Calculated properties

formula & symmetry & observed & theory & remark & formation energy from the elements [eV/atom] \\
\hline
W2NbC3 & P-3m1 & - & GGA-PBEsol & doubtful: it includes the strain energy of another functional's geometry & -0.09 \\
GdScO3 & P3m1 & - & GGA-PBE & - & -3.40 \\
Al$_{2}$O$_{5}$Si & C2/c, #15 & Al2O5Si (sillimanite, Pnma): formation enthalpy = -2586.1 kJ/mol (298 K, assessed for consistency with phase equilibria) & rSCAN & doubtful: it includes the strain energy of another functional's geometry & -3.20 \\
C$_{3}$Si$_{5}$ & P-43m, #215 & - & GGA-PBEsol & - & 0.16 \\
CaF2-type nickel disilicide & - & formation enthalpy = -94.2 kJ/mol (298 K) & GGA-PBEsol & - & -0.45 \\
O$_{4}$Sc$_{2}$Zn & Fd-3m, #227 & - & GGA-PBE & - & -2.92 \\
WTi3O8 & Cmmm & - & r²SCAN & doubtful: it includes the strain energy of another functional's geometry & -2.98 \\
N$_{3}$Sc$_{2}$Y & Cmcm, #63 & - & GGA-PBE & - & -1.70 \\